Simulation summary

Calculations on MoO2Br2* + SiH3* → MoO2Br* + SiH3Br* on the Mo/Si-terminated tetragonal MoSi2(110) surface with rev-vdW-DF2 (remark: close to its periodic image, so may depend on the cell's size) yield a Mo-Br distance in the transition state (breaking bond) of 4.67 Å, a Br-Si distance in the transition state (forming bond) of 3.15 Å, a magnitude of the transition state's imaginary frequency (rigid slab) of 60 cm-1, a net Bader charge on the adsorbate in the transition state of -1.20 e and a zero-point correction to the forward barrier of 0.00 eV.